Calculated properties

Q: What does HSE06 give for a Si vacancy near the HfO2/Si(001) interface (1.7 Å inside the Si from Si/HfO2 interface 1 (top (001) face of Si), site with 4 bonds to Si) (remark: one site in one model; shallow levels aren't counted; the defect moves or rebonds away from this site; includes a wider rearrangement of the stack)?
A: The defect charge state with the Fermi level at the Si conduction band edge is 0.00 e.